{"compound": "silicon (100)-(2×1) whose dimers each carry one NH2 and one hydrogen, with all NH2 on one side of the row", "system": "recoil ejection of Si from the surface, out-of-plane outward kick to Si, recoil energy 13.48 eV, surface bonds 4 Si-Si, 3.49 Å below the highest atom, 1.18 nm² cell, T 0 K, one MD run", "method": "r2SCAN molecular dynamics", "local moment μ_Si (within atomic spheres, t = 56.91 fs) [μB]": 0.37, "local moment μ_Si (within atomic spheres, t = 67.41 fs) [μB]": 0.44, "local moment μ_Si (within atomic spheres, t = 80.35 fs) [μB]": 0.50, "local moment μ_Si (within atomic spheres, t = 95.35 fs) [μB]": 0.52, "local moment μ_Si (within atomic spheres, t = 109.57 fs) [μB]": 0.56}
{"compound": "bare CoSi2(111), ending in a Si-Co-Si trilayer", "system": "recoil ejection of Si from the surface, kick along the outward normal to the Si atom, which has 3 Si-Si and 3 Si-Co bonds to the surface and is outermost, 1.10 nm² cell at 0 K, one trajectory after a recoil of 6.962 eV", "method": "r2SCAN molecular dynamics", "local moment μ_Si (within atomic spheres, t = 7.9 fs) [μB]": 0.00, "local moment μ_Si (within atomic spheres, t = 16.46 fs) [μB]": 0.00, "local moment μ_Si (within atomic spheres, t = 24.56 fs) [μB]": 0.00, "local moment μ_Si (within atomic spheres, t = 36.2 fs) [μB]": 0.00, "local moment μ_Si (within atomic spheres, t = 50.89 fs) [μB]": 0.48, "local moment μ_Si (within atomic spheres, t = 66.29 fs) [μB]": 0.52}